BaO6SrTi2 (I4mm), sheared by +4.5% between the [001] and [100] axes | PBE | shear stress 3.751 GPa